First-principles data

Calculations on a Hf atom (bonded to 6 O at 2.00 to 2.21 Å; 3.8 Å from the defect's centre; 5.6 Å into the amorphous HfO2 from the interface) at an O vacancy (charge 0; 6.6 Å into the amorphous HfO2 from the interface) in a stack of HfO2 on Si(001) with r2SCAN ΔSCF on HSE06 geometries (remark: atoms' shifts narrowly missed their lab check; one small model of the interface; the frozen core made Hf's shifts 21% too large in test molecules) yield a Hf 4f binding energy shift relative to the average inside the defect-free amorphous HfO2 of -0.42 eV.
Calculations on the reaction HfH(cyclo[CCHCHCHCH])Cl* → HfH(cyclo[CCHCHCHCH])* + Cl* on Hf/N-terminated HfN(100) with rev-vdW-DF2 (remark: this method missed its lab check) yield an E_TS − E_IS, with the adsorbed reactant as initial state of 1.07 eV.
With DFT (r2SCAN), we obtain for iodine interstitial migration in cubic trinickel aluminide (Ni3Al) (space group No. 221) (kick-out geometry at rest (I replaces Al, which is ejected), at the highest saddle point of 3D diffusion, nearest neighbours 8 Ni + 4 Al, Ni host atoms relaxed off their sites) (remark: run without spin, though r2SCAN would give the crystal moments) a ħω_min of the three I normal modes (frozen host) of 20 meV, an I LVM energy (middle of 3 modes, fixed host) of 21 meV and an energy of the highest of the three local vibrational modes of I in a frozen host lattice of 24 meV.
With hybrid DFT (HSE06), we obtain for S_C in diamond (carbon) (charge -1, spin 1/2, about C2v symmetry, nucleus: C with 4 C at 1.52 to 1.55 Å, 3.75 Å from the atom with the most spin, mean of 4 alike) (remark: probably depends on the cell's size) an A(¹³C) principal value (smallest in magnitude) of 25.6 MHz, a principal ¹³C hyperfine coupling constant of intermediate magnitude of 25.7 MHz, a principal ¹³C hyperfine coupling constant of largest magnitude of 28.8 MHz and a core-polarization correction to the ¹³C Fermi-contact hyperfine coupling of -0.47 MHz.
With r2SCAN+rVV10, we obtain for an isolated Si adatom on single-layer hexagonal BN a nearest-neighbor N distance at the lowest-energy site of 2.17 Å, a height above the topmost atom of the clean surface at the most stable adsorption site of 2.41 Å, a Bader charge at the most stable site of 0.11 e and an adatom local spin magnetic moment, magnitude, by Hirshfeld analysis at the energetically most favourable site of 1.48 Bohr magnetons.
Calculations on interstitial Ir in alpha-quartz SiO2 (space group P3221) (charge 0, spin 1/2, about C1 symmetry, nucleus: O with 2 Si at 1.63 to 2.03 Å and 1 Ir at 1.97 Å, 1.97 Å from the atom with the most spin) with PBEsol on HSE06 geometries yield a Fermi contact hyperfine coupling a_iso of ¹⁷O of -7.64 MHz, a uniaxial hyperfine constant b of the oxygen-17 nucleus (A∥ = a + 2b) of -9.15 MHz and a site spin magnetisation (Voronoi-cell integration) of 0.059 electrons.
With HSE06 on r2SCAN+rVV10 geometries, we obtain for Hf0.5Zr0.5O2:Ti (Pca2₁, Ti on 12.5% of cation sites) (epitaxial constraint: polar phase (001), biaxial strain +2%, orientation of lowest energy for this phase, 1 SQS, Hf14Zr14Ti4O64) (remark: not checked against measurements) a highest occupied level relative to that of the polar Pca2_1 film, aligned at the anions of 0.00 eV and a ΔE_C relative to the polar Pca21 film (aligned at the anions) of 0.02 eV.
With DFT (r2SCAN), we obtain for a Ga atom (bonded to 5 O; to 6 O without the defect; 3.80 Å from the defect) at an O vacancy (charge +2; the missing O was bonded to 1 In, 2 Ga and 1 Zn; nearest metals Zn at 2.4 Å, Ga at 2.5 Å, In at 2.8 Å, Ga at 2.9 Å and Ga at 3.5 Å) in amorphous In-Ga-Zn-O (In:Ga:Zn = 3:2:1) (remark: not checked against measurements; a learned potential made the glass; without the cell's charged background, about 0.2 eV higher per unit of positive charge; with the core hole its sign may differ) an initial-state gallium 1s core-electron binding energy minus its mean value in the film without defects of 0.07 eV and an initial-state ΔBE(Ga 1s) vs. the same atom without the defect of 0.20 eV.
With DFT (r2SCAN), we obtain for an O atom (bonded to 2 Ga and 2 Zn; 3.89 Å from the defect) at an O vacancy holding one H (charge +1; as H on metal; the missing O was bonded to 2 In and 2 Ga; nearest metals Ga at 1.9 Å, Ga at 2.4 Å, In at 2.4 Å, In at 2.8 Å and In at 3.4 Å) in amorphous In-Ga-Zn-O (In:Ga:Zn = 2:3:1) (remark: not checked against measurements; a learned potential made the glass; without the cell's charged background, about 0.2 eV higher per unit of positive charge; with the core hole its sign may differ) an initial-state oxygen 1s core-electron binding energy minus its mean value in the film without defects of 0.58 eV and an initial-state ΔBE(O 1s) vs. the same atom without the defect of -0.06 eV.
With DD-PBE0 on HSE06 geometries, we obtain for Au_Ge in argutite (germanium oxide) (charge 0, spin 1/2, about C2h symmetry, nucleus: O with 2 Ge at 1.82 to 1.84 Å and 1 Au at 2.10 Å, 2.1 Å from the atom with the most spin, mean of 2 alike) a Fermi contact hyperfine coupling a_iso of ¹⁷O of -105 MHz, a uniaxial hyperfine constant b of the oxygen-17 nucleus (A∥ = a + 2b) of -34.2 MHz, a ¹⁷O quadrupole coupling constant of 8.57 MHz and a site spin magnetisation (Voronoi-cell integration) of 0.198 electrons.
With r2SCAN with a full core hole, we obtain for an O atom (neighbours Zn at 1.96 Å (which has 4 O), Zn at 2.00 Å (4 O), Zn at 2.01 Å (4 O), Zn at 2.03 Å (5 O)) in amorphous gallium-zinc oxide (1:2 Ga:Zn) (melt-quench model no. 7, without defects, 1 eV smearing, energy calibration from the experimental ZnO peak position) (remark: not checked against measurements; a learned potential made the glass) an O K-edge σ_abs at peak 1 of 4 of 1.07 Mb, a X-ray absorption cross-section σ at the 2nd of 4 O K-edge peaks of 0.96 Mb, an O K-edge absorption cross section at the 3rd of 4 peaks of 0.52 Mb and an O K-edge absorption cross section at the 4th of 4 peaks of 0.57 Mb.
Calculations on a Si atom (bonded to 2 H and 2 N, and to O of the surface) of intact adsorbed SiH2(NHtBu)2 on pristine MgO(100) (surface coverage 0.71 nm⁻²) with PBEsol ΔSCF on r2SCAN+rVV10 geometries (remark: its lab check passed, but had no case like this) yield a Si 2p3/2 binding energy (referenced to the vacuum level of the adsorbate-free surface, calibrated to one measured line) of 105.41 eV.
Calculations on H interstitial in amorphous In-Ga-Zn-O (In:Ga:Zn = 3:1:2) (averaged over samples) with HSE06 (relaxed in HSE06) + transition-state theory with r2SCAN prefactors (remark: a learned potential made the glass; the activation energy is too high, to judge by measurements) yield a log10 D (cm²/s) at 100 °C, q = +1 of -17.5 and a log10 D (cm²/s) at 200 °C, q = +1 of -14.1.
With rev-vdW-DF2, we obtain for the surface reaction Ni(CH2CHCH2)2* + H* → Ni(CH2CHCH2)* + CH3CHCH2* on the Al-terminated Ni2Al3(10-11) surface (remark: this method missed its lab check; a lower path, on which other bonds change too, may exist; an earlier saddle may be higher) an E_TS − E_IS, with the reactants adsorbed separately as the initial state of 1.33 eV.
With CCSD(T)//ωB97X-D3(BJ), we obtain for the dissociative (e,2e) ionization of gas-phase IrF(CO)3 to CO⁺ and neutral IrF(CO)2 (remark: not checked against measurements) a 0 K thermochemical threshold energy of 15.32 eV.
With DFT (r2SCAN), we obtain for gallium interstitial migration in hexagonal titanium aluminum nitride Ti2AlN (space group No. 194) (remark: not checked against measurements) an E_m in the (001) plane of 0.21 eV, an upper limit on the migration energy for diffusion in all three dimensions of 8.47 eV and a formation energy of the highest transition state for Ga migration, referenced to bulk Ga of 1.77 eV.
Calculations on Os_Si in β-silicon nitride (charge +1, spin 1/2, about Cs symmetry, nucleus: Si with 4 N at 1.73 to 1.75 Å, 3.26 Å from the atom with the most spin, mean of 2 alike) with hybrid DFT (HSE06) yield a site spin magnetisation (Voronoi-cell integration) of 0.008 electrons, an integrated s spin density inside the atomic PAW sphere of 0.003 electrons, an atomic p spin population ρ_p (PAW sphere) of 0.005 electrons and a d contribution to the site's PAW-sphere spin magnetisation of 0.001 electrons.
With r2SCAN+rVV10, we obtain for a surface Al atom (bonded to 3 N, and to O of the adsorbate; 1.7 Å below the adsorbate-free surface's top heavy atom) beside intact adsorbed MeOH on AlN(0001) with a 3:4 ratio of adsorbed F to top-layer Al (surface coverage 1.00 nm⁻²) (remark: the slab has an unscreened polarization field; a bond of the surface opens) a d_min(Al–N) of 1.89 Å, a maximum bond distance r_max(Al–N) of 1.90 Å and a surface–adsorbate Al–O bond length of 1.84 Å.
With DD-PBE0 on HSE06 geometries, we obtain for the (Sr_Hf–W_Hf) defect complex in monoclinic hafnium dioxide (charge +1, spin 1/2, about C1 symmetry, nucleus: W with 7 O at 1.80 to 2.24 Å, part of the defect, 3.87 Å from the atom with the most spin) (remark: this charge is never the stable one) a site spin magnetisation (Voronoi-cell integration) of -0.001 electrons.
With r2SCAN+rVV10//rev-vdW-DF2, we obtain for Ir(100) with adsorbed CCHCHC (remark: the same calculation in rev-vdW-DF2 missed its lab check) a formation energy (reference species: CH4(g), H2(g)) of 3.90 eV.
Calculations on an O atom (bonded to 1 In and 3 Zn; 3.09 Å from the defect) at interstitial H (charge +1; as a hydroxyl; nearest metals Zn at 2.4 Å, Zn at 2.4 Å, Zn at 2.5 Å, Zn at 2.6 Å and In at 2.8 Å) in amorphous In-Zn oxide (In:Zn = 1:2) with DFT (r2SCAN) (remark: not checked against measurements; a learned potential made the glass; without the cell's charged background, about 0.2 eV higher per unit of positive charge; with the core hole its sign may differ) yield an initial-state oxygen 1s core-electron binding energy minus its mean value in the film without defects of -0.07 eV and an initial-state ΔBE(O 1s) vs. the same atom without the defect of 0.19 eV.
Calculations on a P atom (bonded to 3 H, and to Zr of the surface) of intact adsorbed PH3 on hydroxylated monoclinic ZrO2 (-111) facet with 4.5 μ-OH groups per nm² (surface coverage 0.75 nm⁻²) with r2SCAN ΔSCF on r2SCAN+rVV10 geometries (remark: not checked against measurements) yield a P 2p3/2 XPS peak shift in binding energy, referenced to P with 3 bonded H neighbours in PH3 vapour of -0.86 eV, an initial-state term of ΔE_B(P 2p3/2) relative to P attached to 3 H in PH3 gas of 0.69 eV and a P 2p3/2 final-state shift (screening part only) vs. P bonded to 3 H in PH3(g) of -1.55 eV.
With rev-vdW-DF2, we obtain for CH3O on Mo(321) at an initial Cp coverage of 2.4 nm⁻² (in-plane cell area 1.67 nm²) (remark: this method missed its lab check on clean surfaces; the layer has a lower arrangement that the search missed) a formation energy referenced to gas-phase CH4, H2O and H2 of -0.45 eV.
Calculations on one Re atom on free-standing monolayer 1T-PtSe2 with two Se vacancies, one in each face and as close as they can be with RPBE on r2SCAN+rVV10 geometries (remark: not checked against measurements; may not be converged; a trap on the path costs more to leave) yield a trans-sheet penetration energy barrier measured from the as-landed position of 0.59 eV.